- TaAu3 [P4/nmm]: HSE06 electronic density of states near the Fermi level (within about 0.2 eV) 0.474 states/eV per atom
- LiHS [Ama2]: r²SCAN formation enthalpy -0.88 eV atom⁻¹ [experiment: LiHS (phase not stated): formation enthalpy -254.4 kJ/mol]
- Cu2HgGeS2Te2 [Fmm2]: HISS (remark: doubtful) calculated smallest direct gap 0.993 eV
- PbTiAlSnO6 [Pm]: HSE06 (remark: doubtful: it includes the strain energy of another functional's geometry) PbTi2SnO6–PbAl2SnO6 mixing energy (Amm2 endmembers as reference) 84.80 meV/atom
- LiHfPtAl [F-43m]: r2SCAN+rVV10 formation enthalpy -0.96 eV atom⁻¹
- V2Ni5Pd [I4/mmm]: r²SCAN volume 11.6 Å³/atom
- Au2SiS3 [Cmc21]: r²SCAN low-frequency dielectric constant 6.8
- Ti3C2N [P-3m1]: HSE06 volume 9.7 Å³/atom